First-principles data

Q: What does r²SCAN+rVV10 give for monoclinic C9H6F3NOS (P2_1)?
A: The nearest neighbours (H–O) is 1.00 Å, the nearest neighbours (C–H) is 1.08 Å, the nearest neighbours (C–N) is 1.30 Å, the nearest neighbours (C–F) is 1.34 Å, the nearest neighbours (C–C) is 1.39 Å and the nearest neighbours (C–S) is 1.73 Å.

Task: estimate the r²SCAN+rVV10 result for La4RhPS2 (P2/m).
Answer: volume 26.3 Å³ per atom